Calculated properties

| crystal | symmetry | functional | result |
|---|---|---|---|
| HfTaVO6 | P4_2nm | r2SCAN+U | effective mass of electrons in the (001) plane 8.5 mₑ; conduction-band effective mass along c 3.1 mₑ |
| UCm3O7 | Cmcm | r2SCAN+U | average QTAIM atomic volume of U 15.8 Å³; average Bader volume of Cm 17.5 Å³; average QTAIM atomic volume of O 14.2 Å³ |